Computed values

Compound & Space group & Theory & Elastic stiffness C11 [GPa] & Elastic stiffness C12 [GPa] & Elastic stiffness C13 [GPa] & Elastic stiffness C22 [GPa] & Elastic stiffness C23 [GPa] & Elastic stiffness C33 [GPa] \\
\hline
CsS$_{3}$ & No. 2 & r2SCAN+rVV10 & 20.2 & 7.4 & 13.9 & 31.7 & 10.6 & 31.9 \\